DFT results

Formula  System  Method  Remark  Result
a-Al2O3 on a-InGaZnO4  O vacancy with added N (charge +3; spin moment 2 μB; 2.7 Å into the amorphous InGaZnO4 from the interface; nearest its centre are N at 0.0 Å, O at 1.2 Å and Ga at 2.0 Å) in a stack  PBEsol on HSE06 geometries  atoms' shifts narrowly missed their lab check; one small model of the interface; includes a wider rearrangement of the stack; atoms move off their sites  initial-state shift in the 1s binding energy of one oxygen atom caused by the defect centered 3.4 Å away 0.41 eV; initial-state shift in the 1s binding energy of one oxygen atom caused by the defect centered 3.5 Å away 0.38 eV; initial-state shift in the 1s binding energy of one oxygen atom caused by the defect centered 3.6 Å away 0.08 eV; initial-state shift in the 3d binding energy of one indium atom caused by the defect centered 3.7 Å away 0.38 eV
(001)-oriented monoclinic HfO2 on amorphous SiO2  interstitial Hf (charge 0; 1.1 Å into the amorphous SiO2 from the interface; nearest its centre are Hf at 0.0 Å, O at 2.0 Å and O at 2.0 Å) in a stack  PBEsol on HSE06 geometries  atoms' shifts narrowly missed their lab check; one small model of the interface; includes a wider rearrangement of the stack; atoms move off their sites  defect-induced initial-state O 1s binding-energy shift for one atom 2.0 Å from the defect center (lower-valued of 2 site types at that distance) -0.66 eV; defect-induced ΔE_B(O 1s) (initial state, one atom 2.0 Å from the defect center, higher of 2 distinct values there) -0.46 eV; defect-induced initial-state O 1s binding-energy shift for one atom 2.1 Å from the defect center (lower-valued of 2 site types at that distance) -0.75 eV; defect-induced ΔE_B(O 1s) (initial state, one atom 2.1 Å from the defect center, higher of 2 distinct values there) -0.41 eV; defect-induced initial-state O 1s binding-energy shift for one atom 2.2 Å from the defect center (lower-valued of 2 site types at that distance) -0.59 eV; defect-induced ΔE_B(O 1s) (initial state, one atom 2.2 Å from the defect center, higher of 2 distinct values there) 0.35 eV
monoclinic ZrO2(010) slab contacted on both sides by TiN(001), with a surplus of 5.5 O atoms nm⁻²  Al on Zr's site (3.4 Å into the monoclinic ZrO2(010) from the electrode's outer plane; nearest its centre are Al at 0.0 Å, O at 1.7 Å and O at 1.8 Å) in a stack  PBEsol on r2SCAN geometries  atoms' shifts narrowly missed their lab check; one small model of the interface; includes a wider rearrangement of the stack; atoms move off their sites  defect-induced initial-state O 1s binding-energy shift for one atom 3.4 Å from the defect center (3rd highest value among 3 site types at that distance) -0.32 eV; defect-induced ΔE_B(O 1s) (initial state, one atom 3.4 Å from the defect center, 2nd highest of 3 distinct values there) -0.06 eV; initial-state O 1s core-electron binding energy shift (ΔCEBE) induced by the defect on one atom lying 3.4 Å from its centre, the highest in value of 3 classes at that radius 0.00 eV; initial-state shift in the 2p binding energy of one titanium atom caused by the defect centered 3.5 Å away 0.05 eV
HfO2/SiO2 on Si(001)  O vacancy (charge 0; 2.2 Å into the amorphous SiO2 from the Si/SiO2 interface at the channel's upper face; nearest its centre are Si at 1.2 Å, Si at 1.4 Å and O at 2.2 Å) in a stack  PBEsol on HSE06 geometries  atoms' shifts narrowly missed their lab check; one small model of the interface  initial-state shift in the 1s binding energy of one oxygen atom caused by the defect centered 2.8 Å away -0.04 eV; mean defect-induced chemical shift of the silicon 2p binding energy (initial state, 2 atoms at 3.4 Å from the defect centre) -0.03 eV; initial-state shift in the 2p binding energy of one silicon atom caused by the defect centered 3.5 Å away 0.06 eV; initial-state shift in the 1s binding energy of one oxygen atom caused by the defect centered 3.7 Å away -0.01 eV; mean defect-induced chemical shift of the oxygen 1s binding energy (initial state, 2 atoms at 3.8 Å from the defect centre) -0.03 eV; mean defect-induced chemical shift of the silicon 2p binding energy (initial state, 2 atoms at 3.8 Å from the defect centre) 0.07 eV
SiO2-covered Si(001) (model #2)  O vacancy (charge 0; 2.5 Å into the amorphous SiO2 from the interface; nearest its centre are Si at 1.2 Å, Si at 1.3 Å and O at 2.3 Å) in a stack  PBEsol on HSE06 geometries  atoms' shifts narrowly missed their lab check; one small model of the interface  initial-state shift in the 1s binding energy of one oxygen atom caused by the defect centered 3.5 Å away -0.03 eV; initial-state shift in the 2p binding energy of one silicon atom caused by the defect centered 3.6 Å away 0.07 eV; mean defect-induced chemical shift of the oxygen 1s binding energy (initial state, 2 atoms at 3.6 Å from the defect centre) -0.06 eV; defect-induced initial-state Si 2p binding-energy shift for one atom 3.7 Å from the defect center (lower-valued of 2 site types at that distance) 0.00 eV; defect-induced ΔE_B(Si 2p) (initial state, one atom 3.7 Å from the defect center, higher of 2 distinct values there) 0.09 eV; mean defect-induced chemical shift of the silicon 2p binding energy (initial state, 2 atoms at 4.0 Å from the defect centre) 0.07 eV
amorphous ZrO2 on amorphous Al2O3  O vacancy (charge +2; 0.3 Å into the amorphous Al2O3 from the interface; nearest its centre are O at 0.2 Å, Al at 1.7 Å and Zr at 2.1 Å) in a stack  PBEsol on HSE06 geometries  atoms' shifts narrowly missed their lab check; one small model of the interface; includes a wider rearrangement of the stack; atoms move off their sites; the defect has rebonded away from its first site  initial-state shift in the 1s binding energy of one oxygen atom caused by the defect centered 2.7 Å away 0.00 eV; initial-state ΔBE(O 1s) due to the defect (avg. of 2 atoms, lower ΔBE of 2 site types 2.9 Å from defect center) 0.01 eV; defect-induced ΔE_B(O 1s) (initial state, one atom 2.9 Å from the defect center, higher of 2 distinct values there) 0.23 eV; defect-induced initial-state O 1s binding-energy shift for one atom 3.2 Å from the defect center (lower-valued of 2 site types at that distance) 0.12 eV; defect-induced ΔE_B(O 1s) (initial state, one atom 3.2 Å from the defect center, higher of 2 distinct values there) 0.85 eV; initial-state shift in the 1s binding energy of one oxygen atom caused by the defect centered 3.3 Å away 0.13 eV
amorphous Al2O3 on single-layer MoS2  O dangling bond (backed by one Al) (charge -1; 1.3 Å into the amorphous Al2O3 from the interface; nearest its centre are O at 0.0 Å, Al at 1.7 Å and Al at 1.9 Å) in a stack  PBEsol on HSE06+D3(BJ) geometries  atoms' shifts narrowly missed their lab check; one small model of the interface  initial-state shift in the 1s binding energy of one oxygen atom caused by the defect centered 3.6 Å away -0.38 eV; initial-state shift in the 2p binding energy of one aluminum atom caused by the defect centered 3.6 Å away -0.52 eV
SiO2 on the polar faces of GaN  Ga dangling bond (backed by three N) with added H (charge +2; 1.1 Å into the amorphous SiO2 from the interface at the Ga face (0001) of GaN; nearest its centre are O at 1.9 Å, Ga at 2.3 Å and H at 2.3 Å) in a stack  PBEsol on HSE06 geometries  atoms' shifts narrowly missed their lab check; one small model of the interface; the passivant doesn't stay bonded at the defect; a bond of the stack has broken; the defect has rebonded away from its first site  initial-state shift in the 1s binding energy of one oxygen atom caused by the defect centered 4.1 Å away 1.45 eV; initial-state shift in the 2p binding energy of one gallium atom caused by the defect centered 4.8 Å away 0.87 eV; initial-state shift in the 2p binding energy of one gallium atom caused by the defect centered 4.9 Å away 0.91 eV; initial-state shift in the 1s binding energy of one oxygen atom caused by the defect centered 4.9 Å away 1.04 eV; initial-state shift in the 2p binding energy of one gallium atom caused by the defect centered 5.0 Å away 0.90 eV; initial-state shift in the 1s binding energy of one nitrogen atom caused by the defect centered 5.1 Å away 0.88 eV
a-SiO2 on a-InGaZnO4  O vacancy with added H (charge +3; 1.8 Å into the amorphous InGaZnO4 from the interface; nearest its centre are H at 0.0 Å, O at 1.0 Å and O at 1.8 Å) in a stack  PBEsol on HSE06 geometries  atoms' shifts narrowly missed their lab check; one small model of the interface; includes a wider rearrangement of the stack; atoms move off their sites; the passivant doesn't stay bonded at the defect  initial-state shift in the 1s binding energy of one oxygen atom caused by the defect centered 3.5 Å away 1.26 eV; initial-state shift in the 2p binding energy of one gallium atom caused by the defect centered 3.6 Å away 0.54 eV; defect-induced initial-state O 1s binding-energy shift for one atom 3.6 Å from the defect center (lower-valued of 2 site types at that distance) 0.41 eV; defect-induced ΔE_B(O 1s) (initial state, one atom 3.6 Å from the defect center, higher of 2 distinct values there) 1.20 eV
SiO2 on (110)-oriented Si0.75Ge0.25 strained to match the silicon lattice  Si dangling bond (backed by two O and one Si) (charge +1; 1.0 Å into the amorphous SiO2 from the interface; nearest its centre are Si at 0.0 Å, O at 1.6 Å and O at 1.6 Å) in a stack  PBEsol on HSE06 geometries  atoms' shifts narrowly missed their lab check; one small model of the interface  initial-state shift in the 1s binding energy of one oxygen atom caused by the defect centered 3.9 Å away 0.36 eV; defect-induced initial-state O 1s binding-energy shift for one atom 4.1 Å from the defect center (lower-valued of 2 site types at that distance) 0.30 eV; defect-induced ΔE_B(O 1s) (initial state, one atom 4.1 Å from the defect center, higher of 2 distinct values there) 0.57 eV
SiO2/4H-SiC structure with polar interfaces  interstitial C (charge +2; 1.9 Å into the amorphous SiO2 from the interface at the C face (000-1) of 4H-SiC; nearest its centre are C at 0.0 Å, O at 1.3 Å and O at 1.3 Å) in a stack  PBEsol on HSE06 geometries  atoms' shifts narrowly missed their lab check; one small model of the interface  defect-induced ΔE_B(O 1s) (initial state, one atom 3.5 Å from the defect center, higher of 2 distinct values there) 1.37 eV; initial-state shift in the 2p binding energy of one silicon atom caused by the defect centered 3.7 Å away 1.34 eV; initial-state shift in the 2p binding energy of one silicon atom caused by the defect centered 3.8 Å away 0.83 eV
a-HfO2 on a-InGa3Zn2O8  O vacancy (charge 0; 4.1 Å into the amorphous InGa3Zn2O8 from the interface; nearest its centre are In at 1.8 Å, In at 1.9 Å and O at 2.4 Å) in a stack  PBEsol on HSE06 geometries  atoms' shifts narrowly missed their lab check; one small model of the interface; includes a wider rearrangement of the stack  initial-state O 1s core-electron binding energy shift (ΔCEBE) induced by the defect on one atom lying 2.9 Å from its centre, the highest in value of 3 classes at that radius 0.13 eV; defect-induced initial-state O 1s binding-energy shift for one atom 3.1 Å from the defect center (lower-valued of 2 site types at that distance) -0.31 eV; defect-induced ΔE_B(O 1s) (initial state, one atom 3.1 Å from the defect center, higher of 2 distinct values there) 0.02 eV; initial-state shift in the 2p binding energy of one zinc atom caused by the defect centered 3.2 Å away 0.00 eV; initial-state shift in the 1s binding energy of one oxygen atom caused by the defect centered 3.2 Å away -0.04 eV; initial-state shift in the 2p binding energy of one gallium atom caused by the defect centered 3.3 Å away -0.05 eV